DFT results

compound; symmetry; system; method; remark; highest phonon wavenumber at q = 0 (without LO–TO splitting) [cm^-1]
PdSiS₃; No. 12; -1.5% strain applied along the [010] axis; r2SCAN+rVV10; without LO-TO splitting; 578
KAu; Fm-3m; -; LC-ωPBE; without LO-TO splitting; 95
SrAuSF; P4/nmm; -; optB88-vdW; without LO-TO splitting; 306
MgAgI3; R-3; -; DFT (PBEsol); without LO-TO splitting; 238
Fe₃CoNi₂; No. 47; -; DFT (PBEsol); without LO-TO splitting; 311
BaMnWO₆; No. 149; +2% strain applied along the [112̄0] axis; r2SCAN meta-GGA; without LO-TO splitting; 796
AlGa₃P₄; No. 156; sheared by +1.8% between the [0001] and [11̄00] axes; r2SCAN meta-GGA; without LO-TO splitting; 451
ZrHfPt; P4/nmm; on the lattice of ZrTiPt; HSE06 hybrid DFT; without LO-TO splitting; 267